BaSrNH in R-3m, no. 166
functional: DFT (r2SCAN)
electronic permittivity by r2SCAN: 5.70

AgHg(CO3)F in P1, no. 1
functional: DFT (r2SCAN)
electronic permittivity by r2SCAN: 3.81

ZnICl in Cmc2_1, no. 36
functional: DFT (r2SCAN)
electronic permittivity by r2SCAN: 3.37

Sb3AsO6 in P-1, no. 2
functional: DFT (r2SCAN)
electronic permittivity by r2SCAN: 4.47

CaZn(SCN)4 in P-1, no. 2
functional: DFT (r2SCAN)
electronic permittivity by r2SCAN: 3.16

half-Heusler ScPtSb
functional: DFT (r2SCAN)
electronic permittivity by r2SCAN: 14.81

CsNaTiO3 in Cmcm
functional: DFT (r2SCAN)
electronic permittivity by r2SCAN: 3.45

cubic KCaCl3
functional: DFT (r2SCAN)
electronic permittivity by r2SCAN: 2.43

K2AuNbO4 in Amm2, no. 38
functional: DFT (r2SCAN)
electronic permittivity by r2SCAN: 4.85

Ba3SnS4 in R3m, no. 160
functional: DFT (r2SCAN)
electronic permittivity by r2SCAN: 5.37

Cs3Au3Sb2 in R-3m
functional: DFT (r2SCAN)
electronic permittivity by r2SCAN: 7.30

chalcopyrite CuGaSe2
functional: DFT (r2SCAN)
electronic permittivity by r2SCAN: 9.44
experimental value: electronic permittivity 7.3 (298 K, from refractive index squared)